Computed values

- fluorinated α-phase Al2O3(0001) with 15.3 F per square nanometre, reaction Al(CH3)* + F* + Al(CH3)3(g) → Al(CH3)2* + AlF(CH3)2(g) at a top Al atom (originally bonded to 3 O and 3 F), 1.37 nm² cell: HSE06-D3(BJ)//r²SCAN+rVV10 (remark: not checked against measurements) reaction energy ΔE for taking up the ligand 1.02 eV
- NiF2 (110) surface, reaction Ni* + F* + Hacac(g) → Ni(acac)* + HF(g) at a top Ni atom (originally bonded to 5 F), 1.20 nm² cell: ωB97M-V//r²SCAN+rVV10 (remark: not checked against measurements) reaction energy ΔE for taking up the ligand -0.74 eV
- NiCl2 (10-14) surface, reaction Ni* + Cl* + CH3OH(g) → Ni(OCH3)* + HCl(g) at a top Ni atom (originally bonded to 5 Cl), 1.44 nm² cell: RPBE//r²SCAN+rVV10 (remark: not checked against measurements) reaction energy ΔE for taking up the ligand 0.63 eV
- amorphous HfF4, reaction HfCl2* + F* + HCl(g) → HfCl3* + HF(g) at a top Hf atom (originally bonded to 6 F), 1.39 nm² cell: rev-vdW-DF2//r²SCAN+rVV10 (remark: not checked against measurements; a state may be metastable; one site of one small amorphous model) reaction energy ΔE for taking up the ligand 0.41 eV
- am-HfO2 with 6.7 F per nm² of surface, reaction Hf(C2H5)* + F* + C2H6(g) → Hf(C2H5)2* + HF(g) at a top Hf atom (originally bonded to 5 F and 1 O), 1.19 nm² cell: ωB97M-V//r²SCAN+rVV10 (remark: not checked against measurements; a state may be metastable; one patch of a glass that a learned potential made; the surface is metastable, as it has a lower form) reaction energy ΔE for taking up the ligand 2.64 eV
- bare Cr2O3(01-12), reaction Cr(hfac)2* + Hhfac(g) → Cr(hfac)3* + H* (on O) at a top Cr atom (originally bonded to 5 O), 1.32 nm² cell: r²SCAN+rVV10 (remark: not checked against measurements; a state may be metastable; crowded by its periodic images) reaction energy ΔE for taking up the ligand -2.19 eV
- ZnF2 (110) surface, reaction ZnI* + F* + HI(g) → ZnI2* + HF(g) at a top Zn atom (originally bonded to 5 F), 1.65 nm² cell: rev-vdW-DF2//r²SCAN+rVV10 (remark: not checked against measurements; a state may be metastable) reaction energy ΔE for taking up the ligand -0.16 eV
- CoCl2 (10-14) surface, reaction Co* + Cl* + H(Me2amd)(g) → Co(Me2amd)* + HCl(g) (Me2amd = N,N'-dimethylacetamidinate) at a top Co atom (originally bonded to 5 Cl), 1.49 nm² cell: r²SCAN+rVV10 (remark: not checked against measurements; another spin state is close in energy) reaction energy ΔE for taking up the ligand 0.17 eV